Calculated properties

crystal	symmetry	theory	result
Sr3ZnRu2O9	P21/c	r²SCAN	m*_h,b 3.4 m0; m_h* along c 4.2 m0; hole effective mass along a 14 m0
RbBe2CrF8	R-3	r²SCAN+U	in-plane (ab) hole effective mass 36 m0
C13H13FN2O3	P-1	r²SCAN+rVV10	hole eff. mass (3° from a) 3.5 m0; hole effective mass at 7° from the normal to the ac plane 11 m0; hole mass 11° off the c-axis 45 m0
AgScSe2	P-3m1	r²SCAN	in-plane (ab) hole effective mass 0.33 m0; m_h* along c 0.65 m0